tungsten selenide WSe$_{2}$ in P$\bar{6}$m2, hexagonal
functional: HSE06 + SOC
undoped electrical conductivity over relaxation time along the c axis at 900 K: 0.00060 ×10¹⁸ per Ω m s

Ba3Ca2Si2N6 in C2/c
functional: r2SCAN + SOC
ratio of electrical conductivity to relaxation time along the highest-conductivity axis at 900 K without doping: 3.9e-05 ×10¹⁸ per Ω m s
undoped conductivity-to-relaxation-time ratio in the second most conductive principal direction at 900 K: 3e-05 ×10¹⁸ per Ω m s
undoped electrical conductivity over relaxation time along the third principal axis at 900 K: 1.5e-05 ×10¹⁸ per Ω m s

Sr$_{3}$Ti$_{2}$O$_{5}$F$_{4}$ in I4/mmm, tetragonal
functional: r2SCAN + SOC
undoped electrical conductivity over relaxation time along the a axis at 900 K: 5.4e-05 ×10¹⁸ per Ω m s

tungsten sulfide WS$_{2}$ in P$\bar{6}$m2, hexagonal
functional: HSE06 + SOC
undoped electrical conductivity over relaxation time along the c axis at 900 K: 0.00022 ×10¹⁸ per Ω m s

stibnite Sb2S3 in Pnma
functional: r2SCAN + SOC
undoped electrical conductivity over relaxation time at 600 K: 9.1e-06 ×10¹⁸ per Ω m s

Nb2FePtSn2 in I-42d
functional: HSE06 + SOC
undoped electrical conductivity over relaxation time at 600 K: 0.00044 ×10¹⁸ per Ω m s
undoped electrical conductivity over relaxation time at 900 K: 0.023 ×10¹⁸ per Ω m s

Ge4As2Te7 in R-3m
functional: r2SCAN + SOC
remark: The undoped crystal's own electrons and holes change the coefficient by 10 μV/K or more up to 10¹⁸ per cm³ at 300 K, up to 10¹⁹ at 600 K and up to 10²⁰ at 900 K, and the second set's often at heavier doping and lower temperature too. Those values hang on the gap, and on giving electrons and holes the same relaxation time. r2SCAN can close a real gap
undoped electrical conductivity over relaxation time at 600 K: 3.4 ×10¹⁸ per Ω m s
undoped electrical conductivity over relaxation time at 900 K: 8.2 ×10¹⁸ per Ω m s

TiRhAs in F-43m
functional: HSE06 + SOC
undoped electrical conductivity over relaxation time at 900 K: 0.00094 ×10¹⁸ per Ω m s

WMoS4 in P-3m1
functional: HSE06 + SOC
undoped electrical conductivity over relaxation time at 600 K: 1.7e-05 ×10¹⁸ per Ω m s

orthorhombic Zr$_{3}$N$_{4}$
functional: HSE06 + SOC
undoped electrical conductivity over relaxation time at 900 K: 4e-05 ×10¹⁸ per Ω m s

SiAs$_{4}$Te$_{7}$ in P$\bar{3}$m1, trigonal
functional: r2SCAN + SOC
remark: The undoped crystal's own electrons and holes change the coefficient by 10 μV/K or more up to 10¹⁹ per cm³ at 300 K, up to 10²⁰ at 600 K and up to 10²⁰ at 900 K, and the second set's often at heavier doping and lower temperature too. Those values, of which some even have their sign reversed, hang on the gap, and on giving electrons and holes the same relaxation time. r2SCAN usually makes a gap too narrow. HSE06 gives these bands a gap of 0.17 eV
undoped electrical conductivity over relaxation time along the a axis at 600 K: 6.8 ×10¹⁸ per Ω m s
undoped electrical conductivity over relaxation time along the a axis at 900 K: 15 ×10¹⁸ per Ω m s
undoped electrical conductivity over relaxation time along the c axis at 300 K: 0.81 ×10¹⁸ per Ω m s
undoped electrical conductivity over relaxation time along the c axis at 600 K: 3.6 ×10¹⁸ per Ω m s

LaCuOS in P4/nmm, tetragonal
functional: r2SCAN + SOC
undoped electrical conductivity over relaxation time along the a axis at 900 K: 8e-05 ×10¹⁸ per Ω m s
undoped electrical conductivity over relaxation time along the c axis at 900 K: 6.3e-06 ×10¹⁸ per Ω m s

zinc beryllium telluride ZnBeTe$_{2}$ in Pmn2$_{1}$, orthorhombic
functional: r2SCAN + SOC
undoped electrical conductivity over relaxation time along the a axis at 900 K: 2.6e-05 ×10¹⁸ per Ω m s
relaxation-time-normalized electrical conductivity of the undoped crystal parallel to the b axis at 900 K: 2.7e-05 ×10¹⁸ per Ω m s
undoped electrical conductivity over relaxation time along the c axis at 900 K: 1.7e-05 ×10¹⁸ per Ω m s

strontium calcium telluride Sr$_{4}$CaTe$_{5}$ in I4/mmm, tetragonal
functional: HSE06 + SOC
undoped electrical conductivity over relaxation time at 900 K: 1.6e-05 ×10¹⁸ per Ω m s

barium palladium telluride BaPdTe in I4$_{1}$md, tetragonal
functional: r2SCAN + SOC
remark: The undoped crystal's own electrons and holes change the coefficient by 10 μV/K or more up to 10¹⁸ per cm³ at 600 K and up to 10¹⁹ at 900 K, and the second set's often at heavier doping and lower temperature too. Those values hang on the gap, and on giving electrons and holes the same relaxation time. r2SCAN usually makes a gap too narrow. HSE06 gives these bands a gap of 1.08 eV
undoped electrical conductivity over relaxation time along the a axis at 300 K: 1.3e-05 ×10¹⁸ per Ω m s

In$_{2}$GeS$_{4}$ in Pnma, orthorhombic
functional: HSE06 + SOC
undoped electrical conductivity over relaxation time along the a axis at 600 K: 1.1e-05 ×10¹⁸ per Ω m s
relaxation-time-normalized electrical conductivity of the undoped crystal parallel to the b axis at 600 K: 2.1e-05 ×10¹⁸ per Ω m s
undoped electrical conductivity over relaxation time along the c axis at 600 K: 7.7e-06 ×10¹⁸ per Ω m s

PtP$_{2}$O$_{7}$ in P2$_{1}$/c, monoclinic
functional: r2SCAN + SOC
undoped electrical conductivity over relaxation time at 900 K: 3.9e-05 ×10¹⁸ per Ω m s

lead oxide PbO in Pnma, orthorhombic
functional: r2SCAN + SOC
undoped electrical conductivity over relaxation time along the a axis at 900 K: 4.1e-05 ×10¹⁸ per Ω m s
relaxation-time-normalized electrical conductivity of the undoped crystal parallel to the b axis at 900 K: 5.4e-05 ×10¹⁸ per Ω m s
undoped electrical conductivity over relaxation time along the c axis at 900 K: 6.4e-05 ×10¹⁸ per Ω m s

Ba5Hf4S13 in I4/mmm
functional: r2SCAN + SOC
remark: The undoped crystal's own electrons and holes change the coefficient by 10 μV/K or more up to 10¹⁹ per cm³ at 900 K, and the second set's often at heavier doping and lower temperature too. Those values hang on the gap, and on giving electrons and holes the same relaxation time. r2SCAN usually makes a gap too narrow. HSE06 gives these bands a gap of 1.37 eV
undoped electrical conductivity over relaxation time along the c axis at 600 K: 2.4e-05 ×10¹⁸ per Ω m s
undoped electrical conductivity over relaxation time along the c axis at 900 K: 0.00074 ×10¹⁸ per Ω m s

copper hafnium selenide Cu$_{2}$HfSe$_{3}$ in C2/m, monoclinic
functional: r2SCAN + SOC
remark: The undoped crystal's own electrons and holes change the coefficient by 10 μV/K or more up to 10¹⁸ per cm³ at 600 K and up to 10¹⁹ at 900 K, and the second set's often at heavier doping and lower temperature too. Those values, of which some even have their sign reversed, hang on the gap, and on giving electrons and holes the same relaxation time. r2SCAN usually makes a gap too narrow
undoped electrical conductivity over relaxation time along the third principal axis at 300 K: 6.6e-07 ×10¹⁸ per Ω m s

magnesium cadmium telluride MgCd$_{4}$Te$_{5}$ in R3m, rhombohedral
functional: r2SCAN + SOC
undoped electrical conductivity over relaxation time along the c axis at 600 K: 2.7e-05 ×10¹⁸ per Ω m s
undoped electrical conductivity over relaxation time along the c axis at 900 K: 0.0022 ×10¹⁸ per Ω m s

KAuTe in P63/mmc
functional: r2SCAN + SOC
remark: The undoped crystal's own electrons and holes change the coefficient by 10 μV/K or more up to 10²⁰ per cm³ at 300 K, up to 10²⁰ at 600 K and up to 10²⁰ at 900 K, and the second set's often at heavier doping and lower temperature too. Those values, of which some even have their sign reversed, hang on the overlap, and on giving electrons and holes the same relaxation time. r2SCAN can close a real gap
undoped electrical conductivity over relaxation time along the c axis at 600 K: 0.18 ×10¹⁸ per Ω m s

Li2CeP2 in P-3m1
functional: HSE06 + SOC
remark: The electrons are so heavy that they may hop rather than move in bands, which the calculation assumes
undoped electrical conductivity over relaxation time at 900 K: 0.0062 ×10¹⁸ per Ω m s

ZrI2 in Pmn21
functional: HSE06 + SOC
undoped electrical conductivity over relaxation time at 300 K: 1.5e-05 ×10¹⁸ per Ω m s

HgAg2GeO4 in Fmm2
functional: HSE06 + SOC
undoped electrical conductivity over relaxation time along the a axis at 600 K: 0.0033 ×10¹⁸ per Ω m s
undoped electrical conductivity over relaxation time along the a axis at 900 K: 0.084 ×10¹⁸ per Ω m s
relaxation-time-normalized electrical conductivity of the undoped crystal parallel to the b axis at 600 K: 0.0060 ×10¹⁸ per Ω m s
relaxation-time-normalized electrical conductivity of the undoped crystal parallel to the b axis at 900 K: 0.15 ×10¹⁸ per Ω m s
undoped electrical conductivity over relaxation time along the c axis at 600 K: 0.0032 ×10¹⁸ per Ω m s
undoped electrical conductivity over relaxation time along the c axis at 900 K: 0.083 ×10¹⁸ per Ω m s

Ba$_{4}$BiSbO in I4mm, tetragonal
functional: HSE06 + SOC
undoped electrical conductivity over relaxation time at 300 K: 1.4e-06 ×10¹⁸ per Ω m s

2H-MoSeS
functional: HSE06 + SOC
undoped electrical conductivity over relaxation time along the a axis at 600 K: 2e-05 ×10¹⁸ per Ω m s
undoped electrical conductivity over relaxation time along the c axis at 600 K: 1.6e-05 ×10¹⁸ per Ω m s

K4ZnAs2 in R-3m
functional: r2SCAN + SOC
remark: The undoped crystal's own electrons and holes change the coefficient by 10 μV/K or more up to 10¹⁸ per cm³ at 900 K, and the second set's often at heavier doping and lower temperature too. Those values hang on the gap, and on giving electrons and holes the same relaxation time. r2SCAN usually makes a gap too narrow. HSE06 gives these bands a gap of 1.41 eV
undoped electrical conductivity over relaxation time along the a axis at 600 K: 0.00018 ×10¹⁸ per Ω m s
undoped electrical conductivity over relaxation time along the c axis at 600 K: 0.00020 ×10¹⁸ per Ω m s

La2CuAlS5 in Cmc21
functional: r2SCAN + SOC
undoped electrical conductivity over relaxation time along the a axis at 600 K: 1.3e-05 ×10¹⁸ per Ω m s
relaxation-time-normalized electrical conductivity of the undoped crystal parallel to the b axis at 600 K: 7.8e-06 ×10¹⁸ per Ω m s
undoped electrical conductivity over relaxation time along the c axis at 600 K: 8.1e-06 ×10¹⁸ per Ω m s

Ag2ZnSnTeS3 in Cm, monoclinic
functional: r2SCAN + SOC
remark: The undoped crystal's own electrons and holes change the coefficient by 10 μV/K or more up to 10¹⁹ per cm³ at 600 K and up to 10²⁰ at 900 K, and the second set's often at heavier doping and lower temperature too. Those values, of which some even have their sign reversed, hang on the gap, and on giving electrons and holes the same relaxation time. r2SCAN usually makes a gap too narrow. HSE06 gives these bands a gap of 0.89 eV
undoped electrical conductivity over relaxation time at 900 K: 1.0 ×10¹⁸ per Ω m s

Cu$_{3}$VTeS$_{3}$ in R3m, rhombohedral
functional: HSE06 + SOC
undoped electrical conductivity over relaxation time at 900 K: 0.00076 ×10¹⁸ per Ω m s

Sc$_{2}$O$_{2}$Se in P6$_{3}$/mmc, hexagonal
functional: r2SCAN + SOC
undoped electrical conductivity over relaxation time along the a axis at 600 K: 1.6e-05 ×10¹⁸ per Ω m s
undoped electrical conductivity over relaxation time along the c axis at 600 K: 4.7e-06 ×10¹⁸ per Ω m s